DFT results

When BaCu(CO3)2 [P-1] is calculated with r2SCAN meta-GGA, the elastic constant (C11) is 184 GPa, the elastic constant (C12) is 52.1 GPa, the elastic constant (C13) is 50.6 GPa, the elastic constant (C22) is 60.3 GPa, the elastic constant (C23) is 31.9 GPa and the elastic constant (C33) is 56.5 GPa.